Calculated properties

[r²SCAN] BaCrSe3 (P63/mmc): crystallographic density Dx = 5.60 g/cm3, energy above the convex hull of competing phases = 81 meV per atom, energy of cohesion = 3.94 eV per atom, DOS at EF = 0.93 per eV per atom
[r2SCAN+rVV10] TlNiCl3 (P63/mmc): ΔEf = -1.2 eV per atom